| Compound | Space group | Case | Theory | Remark | Result |
|---|---|---|---|---|---|
| alpha-Al2O3 | R-3c | C on Al's site next to Cl on O's site, charge +2, C1 symmetry, local vibrational mode: the 2nd highest of 3 | RPBE at r²SCAN's lattice | its lab check passed, but had no case like this | harmonic vibrational wavenumber 1414 cm-1 |
| tetragonal (P42/nmc) HfO2 with Dy on 12.5% of the cation sites and compensating vacancies on 3.12% of the O sites | - | stress-free, one quasi-random Hf28Dy4O62 cell | HSE06 | the same calculation in r2SCAN+rVV10 missed its lab check; the tetragonal cell is distorted, and is tetragonal only on average; the cell is held, and may deform if free | tr(ε^S)/3 (static, relative) 37.1; ε_min^S (static, smallest principal value) 28.0; middle eigenvalue of the static dielectric tensor at fixed strain 29.8; largest principal static relative permittivity ε^S 53.6 |
| amorphous SiO2 on amorphous InGaZnO4 (model 2) | - | model's only O atom bonded to two Ga and one In in the amorphous InGaZnO4 in a stack | PBEsol on HSE06 geometries | atoms' shifts narrowly missed their lab check; one small model of the interface | initial-state O 1s binding energy minus the mean value inside amorphous InGaZnO₄ -0.41 eV |
| the aqueous cleavage of the Ge-Ge bond of Ge(GeH3)(OH)2-GeH3 (a cluster model of germanium) by OH⁻ | - | 3 further explicit waters, etchant at 1 mol/L, associative path | PBE0-D3(BJ)/SMD//B3LYP-D4 | this method missed its lab check; ωB97M-V's barriers for Ge and SiGe are far above those from measured etch rates | ΔG‡ at 25 °C (maximum rise in G from the reactants or any prior minimum) 72.3 kJ/mol; decadic logarithm of the Eyring–Polanyi rate per bond in s⁻¹ at 25 °C with etchant at 1 mol dm⁻³ 0.1 |
| isolated O⁰–Tl⁰ atom pair | - | lowest state found, E_int/V_nn, with V_nn the nuclear repulsion energy | scalar-relativistic r²SCAN | not checked against measurements; lacks spin-orbit coupling, which matters here | Coulomb screening function at an internuclear distance of 1.4 Å 0.000994; Coulomb screening function at an internuclear distance of 1.5 Å 0.000338; Coulomb screening function at an internuclear distance of 1.6 Å -9.82e-05; Coulomb screening function at an internuclear distance of 1.8 Å -0.000555 |
| 2H-tungsten(IV) selenide | - | H interstitial (Hᵢ), 2H polytype, experimental lattice constants, charge state +1 | r2SCAN | such values missed their lab check, which had only other elements | W 4f binding-energy shift from the defect-free crystal in the initial-state approximation (average of 3 atoms 1.9 Å from the defect center) 0.70 eV; Se 3d binding-energy shift from the defect-free crystal in the initial-state approximation (average of 6 atoms 2.6 Å from the defect center) 0.50 eV; W 4f binding-energy shift from the defect-free crystal in the initial-state approximation (average of 3 atoms 3.8 Å from the defect center) 0.40 eV; Se 3d binding-energy shift from the defect-free crystal in the initial-state approximation (average of 3 atoms 4.1 Å from the defect center) 0.42 eV |
| perovskite-phase CaTiO₃ with Sn occupying 6 of the Ti sites in 8 formula units | - | single quasirandom configuration, fully relaxed at zero pressure | HSE06 on r²SCAN+rVV10 geometries | not checked against measurements | ΔE_f w.r.t. 0.25 CaTiO₃ + 0.75 CaSnO₃ (both perovskite) 32.5 meV per formula unit |
| H loss from cyclo[CCH₂CH₂CHCHCH₂CH₂CH]* to the surface, giving cyclo[CCH₂CH₂CHCHCHCH₂CH]* + H*, on Rh(211) | - | - | optB88-vdW//rev-vdW-DF2 | not checked against measurements | reaction energy for separately adsorbed reactants and products -0.29 eV |